First-principles data

Calculations on Ta3Cr [P4/mmm] (-1% biaxial strain in the (100) plane) with r2SCAN meta-GGA yield an average DOS within approximately ±0.2 eV of the Fermi level of 1.175 states/eV per atom, an average band velocity magnitude at EF of 4.466 10⁵ m/s, a total energy per atom referenced to zero strain of 1.660 meV/atom and an average in-plane normal stress (+ tensile, − compressive) of -2.188 GPa. With r2SCAN meta-GGA, we obtain for orthorhombic TaZrC2 [Pmmn] an average DOS within approximately ±0.2 eV of the Fermi level of 0.261 states/eV per atom. Calculations on ScNi4Au [F-43m] with SOGGA yield an average DOS within approximately ±0.2 eV of the Fermi level of 1.060 states/eV per atom. With r2SCAN meta-GGA, we obtain for Cs2HgBr [Cmcm] (remark: doubtful) an average DOS within approximately ±0.2 eV of the Fermi level of 0.430 states/eV per atom. Calculations on rhombohedral Sr2CuGa [R3m] with DFT-LDA yield an average DOS within approximately ±0.2 eV of the Fermi level of 0.880 states/eV per atom. With HISS+SOC, we obtain for cubic HfAuPtZn [F-43m] an average DOS within approximately ±0.2 eV of the Fermi level of 0.366 states/eV per atom and an average band velocity magnitude at EF of 8.423 10⁵ m/s. With WC, we obtain for orthorhombic TaRuIrAl [Pmmm] an average DOS within approximately ±0.2 eV of the Fermi level of 0.472 states/eV per atom and an average band velocity magnitude at EF of 4.932 10⁵ m/s. Calculations on orthorhombic Sc2HfS4 [Cmmm] with HSE12s yield an average DOS within approximately ±0.2 eV of the Fermi level of 0.327 states/eV per atom. With r2SCAN meta-GGA, we obtain for orthorhombic Mo2RhCu [Pmmm] (with the lattice vectors of Mo2RhPt) an average DOS within approximately ±0.2 eV of the Fermi level of 0.657 states/eV per atom, an average band velocity magnitude at EF of 4.591 10⁵ m/s, a polarization-averaged intraband plasma energy of 6.038 eV and a mean ρ0 × λ over crystal directions of 8.154 10⁻¹⁶ Ω m². Calculations on tetragonal Ti2ZnSn [I4/mmm] with rev-vdW-DF2 yield an average DOS within approximately ±0.2 eV of the Fermi level of 0.774 states/eV per atom and an average band velocity magnitude at EF of 3.296 10⁵ m/s. Calculations on tetragonal Ti4CuAg [P4/mmm] with DFT-LDA yield an average DOS within approximately ±0.2 eV of the Fermi level of 0.662 states/eV per atom. Calculations on tetragonal TiRh2Al [P4/mmm] with HSE06 hybrid DFT yield an average DOS within approximately ±0.2 eV of the Fermi level of 0.382 states/eV per atom and an average band velocity magnitude at EF of 5.239 10⁵ m/s. With optPBE-vdW, we obtain for Sn2NbTe6 [C2/m] an average DOS within approximately ±0.2 eV of the Fermi level of 0.574 states/eV per atom. With AM05, we obtain for hexagonal Ba2AgCuAs2 [P-6m2] an average DOS within approximately ±0.2 eV of the Fermi level of 0.077 states/eV per atom. With HSE06 hybrid DFT, we obtain for trigonal Sc2PdAl6 [P-3m1] an average DOS within approximately ±0.2 eV of the Fermi level of 0.386 states/eV per atom. With rVV10, we obtain for 1T-platinum diselenide (uniaxially strained by +0.5% along [11-20]) an average DOS within approximately ±0.2 eV of the Fermi level of 0.268 states/eV per atom, an average band velocity magnitude at EF of 3.947 10⁵ m/s, a total energy per atom referenced to zero strain of 0.203 meV/atom and an applied uniaxial stress (σ > 0 for tension) of 0.565 GPa. Calculations on MgZnGa [I4mm] with SCAN+rVV10 yield an average DOS within approximately ±0.2 eV of the Fermi level of 0.307 states/eV per atom and an average band velocity magnitude at EF of 13.46 10⁵ m/s. With rMS-RPBEl, we obtain for tetragonal TiNbPd2 [P4/mmm] an average DOS within approximately ±0.2 eV of the Fermi level of 1.004 states/eV per atom and an average band velocity magnitude at EF of 4.138 10⁵ m/s. Calculations on tetragonal AgCu2Ga [P4/mmm] with r2SCAN meta-GGA yield an average DOS within approximately ±0.2 eV of the Fermi level of 0.276 states/eV per atom and an average band velocity magnitude at EF of 11.11 10⁵ m/s. Calculations on cubic YRhPdZn [F-43m] with HSE06 hybrid DFT yield an average DOS within approximately ±0.2 eV of the Fermi level of 0.422 states/eV per atom and an average band velocity magnitude at EF of 5.038 10⁵ m/s. Calculations on rhombohedral Sr2PtAl [R3m] (uniaxially strained by -1% along [11-20]) with HISS yield an average DOS within approximately ±0.2 eV of the Fermi level of 0.645 states/eV per atom, an average band velocity magnitude at EF of 5.514 10⁵ m/s, a total energy per atom referenced to zero strain of 0.412 meV/atom and an applied uniaxial stress (σ > 0 for tension) of -0.337 GPa. In experiments on unstrained Cu (Fm-3m), the plasma energy is 9.3 eV (optical constants). Calculations on cubic copper [Fm-3m] ([001], [110] shear strain component = +5.4%) with AM05 yield an average DOS within approximately ±0.2 eV of the Fermi level of 0.295 states/eV per atom, an average band velocity magnitude at EF of 10.99 10⁵ m/s, a polarization-averaged intraband plasma energy of 9.155 eV, a mean ρ0 × λ over crystal directions of 6.499 10⁻¹⁶ Ω m² and a shearing stress (τ) of 5.154 GPa. With GFN1-xTB (tight binding), we obtain for hexagonal titanium monosulfide [P-6m2] ([1-100], [0001] shear strain component = +0.75%) an average DOS within approximately ±0.2 eV of the Fermi level of 2.170 states/eV per atom, an average band velocity magnitude at EF of 0.591 10⁵ m/s, a total energy per atom referenced to zero strain of 0.167 meV/atom and a shearing stress (τ) of 0.358 GPa. With HSE06 hybrid DFT, we obtain for trigonal ordered Ba0.5Ca0.5AuAg [P-3m1] an average DOS within approximately ±0.2 eV of the Fermi level of 0.244 states/eV per atom.